Mo₆Fe₄Zn₃O₂₄ (P1̄, #2) by HSE06 → highest Fe on-site moment magnitude within atom-centered spheres 3.44 μ_B, highest Mo on-site moment magnitude within atom-centered spheres 0.38 μ_B
CoAgNaBr₄ (I4̄, #82) by HSE06 → highest Co on-site moment magnitude within atom-centered spheres 2.63 μ_B
CuMn3Br8 (C2/m) by HSE06 → highest Mn on-site moment magnitude within atom-centered spheres 4.55 μ_B, highest Cu on-site moment magnitude within atom-centered spheres 0.61 μ_B
MoPbLiF₆ (P3̄1c, #163) by HSE06 → highest Mo on-site moment magnitude within atom-centered spheres 1.75 μ_B